DFT results

## GaAlNAs [P3m1, trigonal]
PBEsol results
lattice constant a: 3.561 Å
cell length c: 11.81 Å

## Ga2SeS [P-6m2, hexagonal], P_S center, 25% P-doped
r²SCAN+D3(BJ) results
lattice constant a: 3.701 Å
cell length c: 15.52 Å
doped-site bond distance d_avg, averaged over the 3 nearest neighbours: 2.264 Å
atomic volume change ΔΩ/Ω_0: 0.184 %